Computed values

* rhodium aluminide in Pm-3m, freestanding (110) thin film (t = 2.95 nm), 14-layer slab: RPBE on rescaled r2SCAN geometries density of states at the Fermi level 0.284 states/(eV atom)
* cobalt in Fm-3m, free-standing [100] nanowire (d = 0.73 nm), periodic cell containing 14 atoms: RPBE on rescaled PBEsol geometries density of states at the Fermi level 1.02 states/(eV atom)
* ditungsten nitride in I41/amd, N lattice sites left vacant at random, defect-to-lattice-site ratio 3.1:100, corresponding to 9% of the nitrogen positions: LDA on PBEsol geometries density of states at the Fermi level 0.51 states/(eV atom)
* nickel monosilicide in Pnma, free-standing [010] nanowire (d = 0.8 nm), wire stoichiometry Ni7Si7, 14 atoms in the 1D unit cell: RPBE on rescaled r2SCAN geometries (remark: partly reconstructed from the ideal cut; functionals differ widely on its moments; its moments gain little, and may vanish with more k-points) density of states at the Fermi level 0.710 states/(eV atom)
* iridium in Fm-3m, freestanding (110) thin film (t = 0.68 nm), 5 layers of atoms, upper face decorated with ordered chlorine adatoms at an areal density of 9.5 nm⁻²: r2SCAN (remark: magnetic here, unlike the bulk, perhaps spuriously; functionals differ widely on its moments) density of states at the Fermi level (per atom of the conductor) 1.26 states/(eV atom)
* aluminum in Fm-3m, free-standing [100] nanowire (d = 1.51 nm), periodic cell containing 45 atoms: RPBE on rescaled r2SCAN geometries density of states at the Fermi level 0.368 states/(eV atom)
* IrAl in Pm-3m, randomly distributed substitutional Cu on Al sites, defect-to-lattice-site ratio 2.8:100, corresponding to 6% of the aluminum positions: PBEsol density of states at the Fermi level 0.17 states/(eV atom)
* titanium aluminide in P4/mmm, free-standing [001] nanowire (d = 0.78 nm), indices of the four-atom cell, 12 atoms per repeat, as Al6Ti6: r2SCAN (remark: magnetic here, unlike the bulk, perhaps spuriously) density of states at the Fermi level (broadened, with the Fermi level inside its gap) 0.167 states/(eV atom)
* tantalum disilicide in P6222, anti-site disordering, long-range order parameter S = 0.90, with 1 fully ordered and 0 fully disordered: r2SCAN on PBEsol geometries density of states at the Fermi level 0.33 states/(eV atom), energy above the perfect crystal 0.132 eV/atom
* ruthenium in P63/mmc, freestanding (10-10) thin film (t = 1.17 nm), slab of 10 atomic layers cleaved to leave Ru 0.78 Å above the underlying plane on each face: PBEsol on rescaled r2SCAN geometries (remark: functionals differ widely on its moments) density of states at the Fermi level 1.25 states/(eV atom)
* tungsten in Im-3m, randomly distributed substitutional Si on W sites, c = 6.0/100 per lattice site: PBEsol density of states at the Fermi level 0.41 states/(eV atom)
* nickel monoaluminide in Pm-3m, freestanding (100) thin film (t = 0.72 nm), 5 atomic layers thick, Al-terminated top and bottom, top side covered with 6.1 ordered N adatoms per nm²: PBEsol on rescaled r2SCAN geometries density of states at the Fermi level (per atom of the conductor) 0.599 states/(eV atom)
* NbAs in I41md, free-standing 1.77 nm thick (001) film, 12 atomic layers, unlike faces with the top one Nb-terminated, with 8.3 F atoms/nm² adsorbed in an ordered layer on the top face: r2SCAN density of states at the Fermi level (per atom of the conductor) 0.325 states/(eV atom)
* cobalt disilicide in Fm-3m, freestanding (100) thin film (t = 1.24 nm), 9 atomic layers thick, Si-terminated top and bottom, top side covered with 7.1 ordered N adatoms per nm²: RPBE on rescaled r2SCAN geometries density of states at the Fermi level (per atom of the conductor) 0.287 states/(eV atom)
* scandium trialuminide in Pm-3m, free-standing [100] nanowire (d = 0.65 nm), wire stoichiometry Al6Sc2, 8 atoms in the 1D unit cell: PBEsol on rescaled r2SCAN geometries density of states at the Fermi level 0.731 states/(eV atom)
* molybdenum in Im-3m, freestanding (100) thin film (t = 0.95 nm), 6-layer slab: r2SCAN density of states at the Fermi level 0.771 states/(eV atom)
* rhodium in Fm-3m, O atoms dispersed at random in the lattice interstices, c = 5.8/100 per lattice site: LDA on PBEsol geometries density of states at the Fermi level 1.3 states/(eV atom)
* molybdenum phosphide in P-6m2, free-standing [2-1-10] nanowire (d = 0.95 nm), wire stoichiometry Mo8P8, 16 atoms in the 1D unit cell: RPBE on rescaled r2SCAN geometries density of states at the Fermi level 0.734 states/(eV atom)
* titanium nitride in Fm-3m, randomly distributed substitutional O on N sites, defect-to-lattice-site ratio 2.9:100, corresponding to 6% of the nitrogen positions: LDA on PBEsol geometries density of states at the Fermi level 0.39 states/(eV atom)
* PdAl in P213, randomly distributed substitutional Al on Pd sites, defect-to-lattice-site ratio 6.2:100, corresponding to 12% of the palladium positions: LDA on PBEsol geometries density of states at the Fermi level 0.26 states/(eV atom)
* rhodium silicide in P213, Rh lattice sites left vacant at random, defect-to-lattice-site ratio 6.2:100, corresponding to 12% of the rhodium positions: r2SCAN on PBEsol geometries density of states at the Fermi level 0.20 states/(eV atom)
* Cu in Fm-3m, free-standing 1.45 nm thick (111) film, 7 atomic layers: RPBE on rescaled r2SCAN geometries density of states at the Fermi level 0.333 states/(eV atom)
* tantalum nitride in P-6m2, freestanding (0001) thin film (t = 0.72 nm), 5 atomic planes thick, tantalum outermost on each side: PBEsol + non-self-consistent spin-orbit coupling on rescaled r2SCAN geometries (remark: functionals differ widely on its moments) density of states at the Fermi level 0.590 states/(eV atom)
* tantalum in Im-3m, free-standing [111] nanowire (d = 0.57 nm), periodic cell containing 4 atoms: r2SCAN (remark: partly reconstructed from the ideal cut; magnetic here, unlike the bulk, perhaps spuriously) density of states at the Fermi level 0.671 states/(eV atom)
* Ag in Fm-3m, free-standing 0.77 nm diameter [111] nanowire, 19 atoms per repeat: RPBE on rescaled r2SCAN geometries density of states at the Fermi level 0.372 states/(eV atom)
* TaP in I41md, free-standing 1.2 nm diameter [100] nanowire, 24 atoms per repeat, as Ta12P12: r2SCAN (remark: magnetic here, unlike the bulk, perhaps spuriously; functionals differ widely on its moments; not relaxed again in its lowest spin state; another spin state competes) density of states at the Fermi level 0.367 states/(eV atom)
* zirconium monosilicide in Cmcm, randomly distributed substitutional Si on Zr sites, defect-to-lattice-site ratio 6.2:100, corresponding to 12% of the zirconium positions: LDA on PBEsol geometries (remark: many defects may have changed form on relaxing; not fully relaxed) density of states at the Fermi level 0.38 states/(eV atom)
* gold in Fm-3m, freestanding (100) thin film (t = 0.62 nm), 3-layer slab: PBEsol + non-self-consistent spin-orbit coupling on rescaled r2SCAN geometries density of states at the Fermi level 0.339 states/(eV atom)
* iridium monosilicide in Pnma, free-standing [100] nanowire (d = 0.44 nm), wire stoichiometry Ir3Si3, 6 atoms in the 1D unit cell: PBEsol on rescaled r2SCAN geometries (remark: partly reconstructed from the ideal cut) density of states at the Fermi level 0.526 states/(eV atom)
* Mo5Si3 in I4/mcm, antisite disorder, long-range order parameter 0.76, where 1 is ordered and 0 random: r2SCAN on PBEsol geometries density of states at the Fermi level 0.60 states/(eV atom), energy above the perfect crystal 0.188 eV/atom
* Ta2Si in I4/mcm, randomly placed Si atoms on Ta sites, 6.2 per 100 lattice sites, or 9% of the Ta sites: r2SCAN on PBEsol geometries density of states at the Fermi level 0.50 states/(eV atom)
* Ni2Al3 in P-3m1, randomly distributed substitutional Al on Ni sites, defect-to-lattice-site ratio 6.0:100, corresponding to 15% of the nickel positions: r2SCAN on PBEsol geometries density of states at the Fermi level 0.22 states/(eV atom)